Calculations on MgZrAu₂ in P4/mmm, tetragonal with DFT (r2SCAN) yield a plasma frequency of 6.31 eV, an rms electron group velocity at E_F of 7.80 ×10⁵ m/s, a ρ_0 × λ of 10.1 ×10⁻¹⁶ Ω m², a ħω_p,min of 5.36 eV, a largest intraband plasma frequency of 6.74 eV and a ρ_0λ along the best axis of 8.78 ×10⁻¹⁶ Ω m².
With DFT (r2SCAN), we obtain for Ca₅Pt in Pnma, orthorhombic a plasma frequency of 2.51 eV, an rms electron group velocity at E_F of 3.33 ×10⁵ m/s, a ρ_0 × λ of 27.9 ×10⁻¹⁶ Ω m², a ħω_p,min of 2.28 eV, a largest intraband plasma frequency of 2.80 eV and a ρ_0λ along the best axis of 23.6 ×10⁻¹⁶ Ω m².
Calculations on Cs₂UTe₃O₁₂ in R3̄m, rhombohedral with DFT (r2SCAN) yield a plasma frequency of 1.97 eV, an rms electron group velocity at E_F of 5.26 ×10⁵ m/s, a ρ_0 × λ of 66.6 ×10⁻¹⁶ Ω m², a ħω_p,min of 0.54 eV, a largest intraband plasma frequency of 2.38 eV and a ρ_0λ along the best axis of 45.5 ×10⁻¹⁶ Ω m².
Calculations on Ti₂TaSn in Cmcm, orthorhombic with DFT (r2SCAN) yield a plasma frequency of 3.07 eV, an rms electron group velocity at E_F of 2.72 ×10⁵ m/s, a ρ_0 × λ of 15.0 ×10⁻¹⁶ Ω m², a ħω_p,min of 2.83 eV, a largest intraband plasma frequency of 3.39 eV and a ρ_0λ along the best axis of 12.7 ×10⁻¹⁶ Ω m².
With r²SCAN+U, we obtain for Sr2NiO3F in I4mm a plasma frequency of 0.88 eV, an rms electron group velocity at E_F of 1.19 ×10⁵ m/s, a ρ_0 × λ of 97.1 ×10⁻¹⁶ Ω m², a ħω_p,min of 0.18 eV, a largest intraband plasma frequency of 1.07 eV and a ρ_0λ along the best axis of 66.6 ×10⁻¹⁶ Ω m².
Calculations on HfPdAg in C2/m with DFT (r2SCAN) yield a plasma frequency of 4.30 eV, an rms electron group velocity at E_F of 6.19 ×10⁵ m/s, a ρ_0 × λ of 17.1 ×10⁻¹⁶ Ω m², a ħω_p,min of 3.99 eV, a largest intraband plasma frequency of 4.50 eV and a ρ_0λ along the best axis of 15.8 ×10⁻¹⁶ Ω m².
Calculations on LaNbIr2Al in I-4m2 with DFT (r2SCAN) yield a plasma frequency of 3.37 eV, an rms electron group velocity at E_F of 2.71 ×10⁵ m/s, a ρ_0 × λ of 12.6 ×10⁻¹⁶ Ω m², a ħω_p,min of 2.90 eV, a largest intraband plasma frequency of 3.58 eV and a ρ_0λ along the best axis of 11.4 ×10⁻¹⁶ Ω m².
Calculations on Ni₆In₂C in Fm3̄m, cubic with DFT (r2SCAN) yield a plasma frequency of 4.03 eV, an rms electron group velocity at E_F of 3.04 ×10⁵ m/s and a ρ_0 × λ of 10.3 ×10⁻¹⁶ Ω m².
Calculations on AcCuSb2 in P4/nmm with r²SCAN+rVV10 yield a plasma frequency of 4.86 eV, an rms electron group velocity at E_F of 8.51 ×10⁵ m/s, a ρ_0 × λ of 23.3 ×10⁻¹⁶ Ω m², a ħω_p,min of 1.00 eV, a largest intraband plasma frequency of 5.91 eV and a ρ_0λ along the best axis of 16.2 ×10⁻¹⁶ Ω m².
Calculations on Sc₈GeAs₅ in I4̄, tetragonal with DFT (r2SCAN) yield a plasma frequency of 1.70 eV, an rms electron group velocity at E_F of 1.84 ×10⁵ m/s, a ρ_0 × λ of 35.3 ×10⁻¹⁶ Ω m², a ħω_p,min of 1.69 eV, a largest intraband plasma frequency of 1.73 eV and a ρ_0λ along the best axis of 34.9 ×10⁻¹⁶ Ω m².
Calculations on CaMg₁₃ in Fm3̄c, cubic with DFT (r2SCAN) yield a plasma frequency of 2.94 eV, an rms electron group velocity at E_F of 4.99 ×10⁵ m/s and a ρ_0 × λ of 31.6 ×10⁻¹⁶ Ω m².
Calculations on LuRh₃C in Pm3̄m, cubic with DFT (r2SCAN) yield a plasma frequency of 1.59 eV, an rms electron group velocity at E_F of 4.30 ×10⁵ m/s and a ρ_0 × λ of 104 ×10⁻¹⁶ Ω m².